Compound  Symmetry  Case  Method  Remark  Principal ¹⁷O hyperfine value (smallest in size) [MHz]  Principal ¹⁷O hyperfine value (middle in size) [MHz]  Principal ¹⁷O hyperfine value (largest in size) [MHz]  Core-polarization part of the isotropic ¹⁷O hyperfine coupling [MHz]
sapphire (Al2O3)  -  defect pair of substitutional Si on the Al site and substitutional Mg on the Al site, charge -1, spin 1/2, about C1 symmetry, nucleus: O with 1 Si at 1.74 Å and 3 Al at 1.87 to 2.12 Å, 1.74 Å from the atom with the most spin  HSE  this charge is never the stable one  -95.2  -95.8  -120  4.51
monoclinic HfO2  P2_1/c, no. 14  defect pair of substitutional Sn on the Hf site and substitutional N on the O site, charge +2, spin 1/2, on the O site with 3 Hf at a mean 2.08 Å, about C1 symmetry, nucleus: O with 1 N at 1.39 Å and 3 Hf at 2.25 to 2.28 Å, 1.39 Å from the atom with the most spin  HSE  -  6.62  10.4  -55.2  15.2
zincite (ZnO)  -  substitutional S on the O site, charge +1, spin 1/2, about C1 symmetry, nucleus: O with 4 Zn at 1.94 to 1.99 Å, 3.28 Å from the atom with the most spin  HSE  this charge is never the stable one; not fully relaxed; probably depends on the cell's size; sensitive to the k-mesh  3.23  3.50  -16.3  5.58
tetragonal SrTiO3  I4/mcm  Zn on Ti's site, charge -1, spin 1/2, about C1 symmetry, nucleus: O with 1 Ti at 1.96 Å, 1 Zn at 2.15 Å and 3 Sr at 2.51 to 3.01 Å, with the most spin  HSE  this charge is never the stable one; some of the distortion may be the host's own  43.2  44.1  -203  71.4
bixbyite In2O3  Ia-3, no. 206  defect pair of an In vacancy defect and substitutional Zr on the In site, charge -1, spin 1/2, on the In site with 6 O at a mean 2.18 Å and the In site with 6 O at a mean 2.19 Å, about C1 symmetry, nucleus: O with 3 In at 2.16 to 2.30 Å, with the most spin  HSE  this charge is never the stable one  84.1  84.7  -302  111
monoclinic ZrO2  P21/c  Pt on Zr's site, charge +2, spin 1, about C1 symmetry, nucleus: O with 3 Zr at 2.05 to 2.20 Å, 2.76 Å from the atom with the most spin  HSE  a lower, rearranged state exists  0.02  -0.18  -12.1  3.31
HfSiO4  I41/amd  La on Hf's site next to interstitial H, charge -1, spin 1/2, about C1 symmetry, nucleus: O with 1 Si at 1.64 Å and 2 Hf at 2.12 to 2.27 Å, 2.09 Å from the atom with the most spin  HSE  this charge is never the stable one  -17.7  -18.0  -49.5  8.27
tetragonal rutile SnO2  -  defect pair of substitutional Zn on the Sn site and substitutional Al on the Sn site, charge -2, spin 1/2, about Cs symmetry, nucleus: O with 1 Al at 1.96 Å and 2 Sn at 2.05 to 2.06 Å, 2.69 Å from the atom with the most spin, mean of 2 alike  HSE  -  0.53  0.67  -11.4  3.08
quartz (SiO2)  P3_221, no. 154  defect pair of Na in an interstitial position and substitutional Al on the Si site, charge +1, spin 1/2, about C1 symmetry, nucleus: O with 1 Si at 1.68 Å and 1 Al at 1.81 Å, with the most spin  HSE  HSE06, which gave the structure, may spread the hole too far  58.3  58.7  -245  84.8
HfZrO4 (hafnium zirconium oxide)  Pc, no. 7  defect pair of an O vacancy defect and substitutional Y on the Zr site, polar orthorhombic phase, Hf and Zr in alternate (001) planes, charge +2, spin 1/2, on the O site with 1 Hf and 2 Zr at a mean 2.11 Å, about C1 symmetry, nucleus: O with 2 Hf at 2.06 to 2.34 Å, 1 Zr at 2.18 Å and 1 O at 2.30 Å, 2.3 Å from the atom with the most spin  HSE  -  14.1  15.3  -169  52.8
cubic Y2O3  Ia-3  F on O's site next to F on O's site, charge +1, spin 1/2, about C1 symmetry, nucleus: O with 4 Y at 2.19 to 2.33 Å, 2.19 Å from the atom with the most spin  HSE  this charge is never the stable one  -11.7  -11.9  -18.4  1.28
zircon-type ZrSiO4  -  defect pair of substitutional Y on the Zr site and substitutional Y on the Zr site, charge -1, spin 1/2, about Cs symmetry, nucleus: O with 1 Si at 1.60 Å and 2 Zr at 2.15 to 2.30 Å, 2.65 Å from the atom with the most spin, mean of 2 alike  HSE  -  5.79  6.01  -20.2  7.11
β-Ga2O3  -  defect pair of interstitial Ga and substitutional Ca on the Ga site, charge +1, spin 1/2, on the Ga site with 6 O at a mean 2.00 Å, about C1 symmetry, nucleus: O with 3 Ga at 1.82 to 1.84 Å, 1.82 Å from the atom with the most spin  HSE  this charge is never the stable one  -75.3  -75.3  -99.1  4.92